Computed values

We ran the study of a defect (r²SCAN, against HSE06's band edges, with one trapped carrier's self-interaction removed) on a nitrogen atom occupying an oxygen lattice site (NO) in Ga4As2O9 in Pbam and found that its defect's formation energy in mid-gap, under the growth that favours it is 2.33 eV.
We ran r²SCAN+rVV10 on Cs12HfSiTe2F16 in R-3m and found that its shear modulus is 13 GPa and its Young's modulus is 33 GPa.
When the (001) surface of Sr2Ga2O5 in P21/c is calculated with r²SCAN, the surface energy is 0.64 J/m².
When AcSCl in F-43m is calculated with r²SCAN, the magnetic moment is 0.00 μB per atom.
We ran HSE on SbAs7O20 in P1 and found that its calculated band gap is 3.94 eV.
When the (001) surface plane of CsNaCa6Si2As2 in P2/m is calculated with r²SCAN, the surface energy is 0.08 J/m².
We ran r²SCAN+rVV10 on Tl2ZnSiS4 in I-4 and found that its bulk modulus is 42 GPa.
When Ac8Pd9Se12 in I-42d is calculated with r²SCAN, the shear modulus is 26 GPa and the Young's modulus is 69 GPa.
When LiBaLaTeO6 in R3 is calculated with r²SCAN, the magnetic moment is 0.00 μB per atom.
When Li14Pt3Au2B10C10 in R-3m (no spin) is calculated with r²SCAN+D4, the calculated band gap is 0.00 eV.
We ran r²SCAN on Mg7Ru2O9 in P-31m and found that its magnetic moment is 0.00 μB per atom.
When ditin trioxide (Sn2O3) in Pca21 is calculated with r²SCAN+rVV10, the magnetic moment is 0.00 μB per atom.
When the (001) surface of Na4LiCu5O6F2 in P21/m is calculated with r²SCAN, the surface energy is 0.30 J/m².
When MnP2O7 in Cmcm (ion: H, by: interstitial, directions: 1) is calculated with r²SCAN+U (on a learned potential's structures, which DFT didn't relax again where its forces were small, with any size correction from that potential's own relaxations), the migration barrier for interstitial H along the easiest path is 0.39 eV.
When LuTe2 in P-3m1 is calculated with rev-vdW-DF2, the calculated band gap is 0.00 eV.
We ran r²SCAN on Hf5Si3 in P63/mcm and found that its volume is 18.3 Å³ per atom.